Computed values

## amorphous In-Ga-Zn oxide (In:Ga:Zn = 2:1:2), O atom (bonded to 1 In and 3 Zn at 1.99 to 2.20 Å), defect-free, quenched sample 1
HSE06 on r2SCAN geometries results
remark: such values missed their lab check; a learned potential made the glass
NQCC C_Q for ¹⁷O: -1.56 MHz

## a single Mo adatom on Mo(110) with Au in a quarter of its top layer
transition-state theory on PBEsol with r2SCAN+rVV10's prefactor results
remark: not checked against measurements; the adatom is metastable, as it's lower once it enters or rearranges the surface; the added element's arrangement is assumed
per-path rate constant for hopping in the lowest-barrier direction at 25 °C: 2.7e-12 s⁻¹
per-path rate constant for hopping in the lowest-barrier direction at 100 °C: 1.8e-07 s⁻¹
per-path rate constant for hopping in the lowest-barrier direction at 250 °C: 0.057 s⁻¹
per-path rate constant for hopping in the lowest-barrier direction at 400 °C: 63 s⁻¹

## amorphous SiO$_2$ surface with an OH density of 4.1 nm⁻², reaction [C2H3O2]* + Hf(NO3)4 → NO3* + [C2H3O2]Hf(NO3)3 at a full inhibitor layer of acetic acid (bound by AcOH + OH* → C2H3O2* + H2O; 3.4 per nm²), 1.45 nm² cell
ωB97M-V//r2SCAN+rVV10 results
remark: not checked against measurements; one patch of a glass that a learned potential made; the slab has a lower form
reaction energy before product desorption, relative to the separated reactants: -0.89 eV
reaction energy from the separated reactants to the separated products: 0.35 eV

## sapphire (Al$_2$O$_3$), Fe$_{Al}$ defect, charge +2, spin 3/2, about C3 symmetry, nucleus: Al with 6 O at 1.82 to 2.03 Å, 2.68 Å from the atom with the most spin
HSE06 results
e²qQ/h of ²⁷Al: 6.25 MHz
asymmetry parameter η: 0.00
local spin population from Voronoi analysis: 0.003 electrons
s-orbital spin population in the atom's PAW sphere: 0.001 electrons
spin-up minus spin-down p occupation in the atom's PAW sphere: 0.001 electrons
N$_d$↑ − N$_d$↓ in the atom's PAW sphere: 0.001 electrons

## SiCl3 adsorbed on Si-terminated TiSi(210) (axes b < c < a)
r2SCAN+rVV10//rev-vdW-DF2 results
remark: the same calculation in rev-vdW-DF2 missed its lab check
E$_{form}$ (ref. HCl(g), SiH$_4$(g), H$_2$(g)): -3.98 eV

## gas-phase dissociative ionization e⁻ + nBuSH → nBu + SH⁺ + 2 e⁻, parent molecule: 1-butanethiol
CCSD(T)//ωB97X-D3(BJ) results
remark: not checked against measurements
thermochemical onset at 0 K: 13.47 eV

## H grain-boundary diffusion in fcc Ag along the Σ5 (310)[001] symmetric tilt boundary
PBEsol results
remark: the same calculation in r2SCAN missed its lab check
activation energy for migration of interstitial H along [001]: 0.12 eV
activation energy for migration of interstitial H along [1$\bar{3}$0]: 0.16 eV

## isolated neutral Ar–Xe diatomic system, lowest electronic state found
scalar-relativistic r2SCAN results
ΔE from the lowest to the next-lowest electronic configuration found at R = 1.1 Å: 0.57 eV
ΔE from the lowest to the next-lowest electronic configuration found at R = 1.2 Å: 0.58 eV
ΔE from the lowest to the next-lowest electronic configuration found at R = 1.3 Å: 0.07 eV
ΔE from the lowest to the next-lowest electronic configuration found at R = 1.4 Å: 0.70 eV
ΔE from the lowest to the next-lowest electronic configuration found at R = 1.5 Å: 0.91 eV
ΔE from the lowest to the next-lowest electronic configuration found at R = 1.6 Å: 0.95 eV

## isolated neutral Y–Ta diatomic system, lowest electronic state found, relative to the separate atoms
scalar-relativistic LDA results
remark: not checked against measurements; lacks spin-orbit coupling, which matters here
interaction potential at an internuclear distance of 1.1 Å: 135.2 eV
interaction potential at an internuclear distance of 1.2 Å: 85.05 eV
interaction potential at an internuclear distance of 1.3 Å: 53.45 eV
interaction potential at an internuclear distance of 1.4 Å: 32.44 eV
interaction potential at an internuclear distance of 1.5 Å: 18.76 eV
interaction potential at an internuclear distance of 1.6 Å: 9.973 eV

## gas-phase reaction In(tBu)Cl2 → InHCl2 + Me2C=CH2
transition-state theory on ωB97M-V//PBE0-D3(BJ) results
remark: not checked against measurements
decadic logarithm of k∞ in s⁻¹ at a temperature of 200 °C: -10.7
decadic logarithm of k∞ in s⁻¹ at a temperature of 300 °C: -6.6
decadic logarithm of k∞ in s⁻¹ at a temperature of 400 °C: -3.7

## gas-phase dissociation Ge(OH)(acac) → Ge(OH) + acac, acac: acetylacetonato
ωB97M-V//ωB97X-D3(BJ) results
remark: not checked against measurements
BDE at 0 K: 4.05 eV

## ZrSi [#63], O$_{i}$ defect
RPBE results
remark: not checked against measurements
relative formation energy of O (most stable site = 0) under extreme Zr-rich conditions, at which a native defect forms at no energy cost: 2.05 eV
relative formation energy of O (most stable site = 0) under extreme Si-rich conditions, at which a native defect forms at no energy cost: 0.00 eV
defect formation energy relative to the lowest-energy O site, with chemical potentials halfway between their extremes: 0.29 eV

## gaseous ReI5, name: rhenium pentaiodide
binary-encounter-Bethe (BEB) theory on Hartree-Fock orbitals with an ωB97M-V threshold results
remark: not checked against measurements; its ionization threshold is unsure; Hartree-Fock's electronic state may differ from DFT's
total cross section for ionization by electron impact at 70 eV: 29.3 Å²
total cross section for ionization by electron impact at 100 eV: 26.9 Å²
total cross section for ionization by electron impact at 200 eV: 19.7 Å²
total cross section for ionization by electron impact at 500 eV: 10.9 Å²
total cross section for ionization by electron impact at 1000 eV: 6.45 Å²

## the gas-phase reaction CH3CH(CH3)CHC(CH3)CH3 → CH3C(CH3)CC(CH3)CH3 + H2
optB88-vdW//PBE0-D3(BJ) results
remark: not checked against measurements
heat of reaction, ΔH, at 298 K: 134.1 kJ mol⁻¹

## N dopant at the O site of amorphous In-Zn-O with cation ratio In:Zn = 2:1, charge 0, with N bonded to Zn at 1.99 Å, Zn at 2.00 Å, In at 2.13 Å, In at 2.18 Å
r2SCAN results
remark: a learned potential made the glass
Bader charge on that N atom: -1.29 e

## otherwise H-covered Si(001)-2×1 with rebonded SB steps, reaction SiF4(g) → SiF3* + F* (dissociative adsorption) at two neighbouring rebonded atoms at a step's foot (bare Si and bare Si), 4.73 nm² cell
r2SCAN+rVV10 results
zero-point energy correction to the activation energy from the adsorbed state: -0.01 eV
ZPE contribution to the saddle-point energy relative to the separated reactants: -0.02 eV
zero-point correction to E$_{ads}$ before reaction: -0.01 eV
zero-point energy correction to the reaction energy from the separated reactants to the product: 0.02 eV

## free-standing graphene with a 21.8° tilt boundary of pentagons and heptagons, in a periodic sheet of 96 atoms
r2SCAN+rVV10 results
net magnetic moment: 0.00 μ_B
radius of the widest straight channel through the sheet (to the nuclei): 1.54 Å
out-of-plane buckling: 0.03 Å

## amorphous InGaZnO4, In atom (bonded to 5 O at 2.09 to 2.24 Å), defect-free, quenched sample 1
HSE06 on r2SCAN geometries results
remark: such values missed their lab check, which had only other elements; a learned potential made the glass
¹¹⁵In NMR quadrupolar coupling parameter C_Q: 334 MHz

## SiN(CH3)2 adsorbed on Si-terminated MnP-type RhSi(011) (axes b < a < c)
rev-vdW-DF2 results
remark: this method missed its lab check
formation energy with CH$_4$(g), NH$_3$(g), SiH$_4$(g) and H$_2$(g) as reference species: 0.29 eV

## gas-phase dissociation Sn(OtBu)2⁺ → Sn(OtBu)⁺ + OtBu
ωB97M-V//ωB97X-D3(BJ) results
remark: not checked against measurements
D(0 K): 1.36 eV

## I2 adsorbate on NbSi$_2$(10$\bar{1}$2), Si-terminated
detailed balance with unit sticking on r2SCAN+rVV10//rev-vdW-DF2 results
remark: the same calculation in rev-vdW-DF2 missed its lab check on binding energies; some starts fell apart, so it may be short-lived
log10(k$_{des}$/s⁻¹) at 200 °C: 8.2
log10(k$_{des}$/s⁻¹) at 300 °C: 9.3
log10(k$_{des}$/s⁻¹) at 400 °C: 10.1

## gas-phase reaction Hf(iPr)(NMe2)3 → Hf(NMe2)3 + iPr
a collision-limit estimate on PBE0-D3(BJ) results
remark: not checked against measurements
log10 of the upper limit to the high-pressure-limit rate constant (s⁻¹) at 200 °C: -10.6
log10 of the upper limit to the high-pressure-limit rate constant (s⁻¹) at 300 °C: -5.3
log10 of the upper limit to the high-pressure-limit rate constant (s⁻¹) at 400 °C: -1.6

## O vacancy with added N near the interface of monoclinic HfO2(001) on amorphous SiO2, 0.2 Å into the monoclinic HfO2 from interface 1
TASK results
remark: one site in one model; a metastable level in HSE06; includes a wider rearrangement of the stack; the same calculation in HSE06 missed its lab check
height of the +1/0 charge-state transition level above the valence band maximum of monoclinic HfO$_2$: 2.67 eV

## bond scission of adsorbed CH$_3$NHCH$_2$CH$_2$ that gives CH$_3$NHCH$_2$CH* and H* on nickel (111)
optB88-vdW//rev-vdW-DF2 results
remark: the same calculation in rev-vdW-DF2 missed its lab check
transition-state energy relative to the adsorbed reactant: 0.61 eV